Simulation summary

Compound, System, Functional, Lowest Wiberg bond order from Bi to the ligand's amine N, Highest Wiberg bond order from Bi to the ligand's amine N, Lowest Wiberg bond order from Bi to water, Highest Wiberg bond order from Bi to water
[Bi(C₂H₈N₂)₂(H₂O)₄]³⁺(aq), "distorted dodecahedral, singlet, ligand bound by 4 amine N; ligand, in any protonation state: ethylenediamine", ωB97M-V/SMD//B3LYP-D4 with no outer waters, 0.35, 0.46, 0.11, 0.12